DFT results

Compound, Case, Method, Remark, Result
amorphous In-Ga oxide (In:Ga = 1:5), "Ga atom (neighbours O at 1.90, 1.91 and 1.93 Å; H at 1.54 Å; nearest metal Ga at 2.86 Å; 1.54 Å from the defect) at interstitial H (charge -1; as H on metal; nearest metals Ga at 1.5 Å, Ga at 3.0 Å, Ga at 3.0 Å, Ga at 3.2 Å and Ga at 3.3 Å)", HSE06 on r2SCAN geometries, such values missed their lab check; a learned potential made the glass; usually not the lowest form at this charge, quadrupole coupling C_Q of ⁷¹Ga 35.6 MHz; field-gradient asymmetry η 0.86
amorphous oxide of Ga and Zn in the atomic ratio 5:1, "Ga atom (bonded to 4 O; 3.09 Å from the defect) at an O vacancy (charge +2; the missing O was bonded to 3 Ga; nearest metals Ga at 2.2 Å, Ga at 2.5 Å, Ga at 2.6 Å, Ga at 3.1 Å and Zn at 3.1 Å)", HSE06 on r2SCAN geometries, such values missed their lab check; a learned potential made the glass, quadrupole coupling C_Q of ⁷¹Ga 14.1 MHz